{"formula": "Cr-Co compound Cr2Co", "sg": "Fd-3m, #227", "xc": "DFT-LDA", "volume [Å3/atom]": 11}
{"formula": "Nb-Pt compound NbPt", "sg": "Pmma, #51", "xc": "SevenNet-0 (machine-learned potential)", "volume [Å3/atom]": 17}